BSe (space group R-3m) by r²SCAN+rVV10 -> E(VB) − E(VB−1) 0.99 eV